Relaxed structures from a DFT study of the reaction Ir(acac)3* → Ir(acac)2* + acac* on Ir(211) precovered with 5.5 NH per nm²

They can include metastable forms and reference structures, such as a clean host or a free molecule. Learned potentials proposed many of the starting structures, and made any amorphous part.

A slab (H10Ir120N10), relaxed in rev-vdW-DF2 with the first 60 atoms held:
140
Lattice="13.643 0 0 -2.7286 13.3674 0 0 0 30" pbc="T T F"
Ir 6.822 0 6
Ir -0.273 1.337 6
Ir 6.276 2.674 6
Ir -0.819 4.01 6
Ir 5.73 5.347 6
Ir -1.364 6.684 6
Ir 5.184 8.02 6
Ir -1.91 9.357 6
Ir 4.639 10.694 6
Ir -2.456 12.031 6
Ir 2.183 0.446 6.788
Ir 8.732 1.782 6.788
Ir 1.637 3.119 6.788
Ir 8.186 4.456 6.788
Ir 1.091 5.792 6.788
Ir 7.64 7.129 6.788
Ir 0.546 8.466 6.788
Ir 7.094 9.803 6.788
Ir 0 11.139 6.788
Ir 6.549 12.476 6.788
Ir 11.187 0.891 7.575
Ir 4.093 2.228 7.575
Ir 10.642 3.565 7.575
Ir 3.547 4.901 7.575
Ir 10.096 6.238 7.575
Ir 3.002 7.575 7.575
Ir 9.55 8.912 7.575
Ir 2.456 10.248 7.575
Ir 9.004 11.585 7.575
Ir 1.91 12.922 7.575
Ir 0 0 8.363
Ir 6.549 1.337 8.363
Ir -0.546 2.674 8.363
Ir 6.003 4.01 8.363
Ir -1.091 5.347 8.363
Ir 5.457 6.684 8.363
Ir -1.637 8.02 8.363
Ir 4.912 9.357 8.363
Ir -2.183 10.694 8.363
Ir 4.366 12.031 8.363
Ir 9.004 0.446 9.151
Ir 1.91 1.782 9.151
Ir 8.459 3.119 9.151
Ir 1.364 4.456 9.151
Ir 7.913 5.792 9.151
Ir 0.819 7.129 9.151
Ir 7.367 8.466 9.151
Ir 0.273 9.803 9.151
Ir 6.822 11.139 9.151
Ir -0.273 12.476 9.151
Ir 4.366 0.891 9.938
Ir 10.914 2.228 9.938
Ir 3.82 3.565 9.938
Ir 10.369 4.901 9.938
Ir 3.274 6.238 9.938
Ir 9.823 7.575 9.938
Ir 2.729 8.912 9.938
Ir 9.277 10.248 9.938
Ir 2.183 11.585 9.938
Ir 8.732 12.922 9.938
Ir 13.344 1.326 10.714
Ir 6.261 2.68 10.721
Ir 12.798 4.005 10.697
Ir 5.707 5.343 10.728
Ir 12.257 6.682 10.718
Ir 5.17 8.017 10.707
Ir -1.91 9.36 10.7
Ir 4.629 10.688 10.719
Ir 11.167 12.027 10.707
Ir 4.081 13.356 10.699
Ir 2.171 0.447 11.45
Ir 8.174 4.456 11.443
Ir 8.709 1.78 11.47
Ir 1.591 3.105 11.481
Ir 1.048 5.79 11.486
Ir 7.63 7.119 11.466
Ir 0.52 8.463 11.462
Ir 7.077 9.806 11.482
Ir -0.027 11.138 11.5
Ir 6.527 12.461 11.47
Ir 11.184 0.882 12.291
Ir 4.092 2.235 12.252
Ir 10.623 3.558 12.301
Ir 3.568 4.893 12.274
Ir 10.083 6.24 12.301
Ir 2.985 7.561 12.263
Ir 9.553 8.915 12.293
Ir 2.482 10.25 12.255
Ir 9.011 11.598 12.259
Ir 1.91 12.938 12.25
Ir 6.532 1.291 13.098
Ir 13.068 2.696 13.084
Ir 12.522 5.309 13.073
Ir 11.947 8.009 13.13
Ir 11.417 10.694 13.06
Ir 5.959 4.005 13.204
Ir 5.417 6.676 13.211
Ir 4.871 9.403 13.232
Ir 4.377 12.024 13.154
Ir 10.858 13.348 13.163
Ir 8.927 0.469 13.758
Ir 1.851 1.792 13.818
Ir 8.464 3.07 13.825
Ir 1.345 4.428 13.796
Ir 7.921 5.767 13.824
Ir 7.394 8.405 13.795
Ir 6.804 11.179 13.836
Ir 0.806 7.059 13.904
Ir 0.263 9.875 13.903
Ir -0.243 12.461 13.9
Ir 3.118 6.184 14.517
Ir 2.613 8.893 14.516
Ir 2.123 11.58 14.499
Ir 4.424 0.853 14.616
Ir 3.705 3.584 14.636
N 5.601 8.12 14.613
Ir 9.218 10.268 14.637
Ir 8.657 12.894 14.636
Ir 10.943 2.249 14.71
Ir 10.464 4.84 14.701
Ir 9.798 7.584 14.711
N 1.096 0.216 14.805
N 7.147 4.209 14.84
N -0.544 8.254 14.768
H 5.259 8.05 15.578
N 7.822 11.346 15.615
H -0.925 8.185 15.718
H 0.709 0.154 15.754
H 6.816 4.129 15.808
N 4.288 2.262 15.899
N 10.49 6.305 15.945
N 11.599 0.914 15.962
N 9.797 9.054 16.015
N 10.686 3.544 16.168
H 7.498 11.272 16.587
H 11.487 3.687 16.804
H 4.332 2.26 16.924
H 11.355 0.911 16.96
H 10.561 6.309 16.967
H 9.436 8.978 16.974
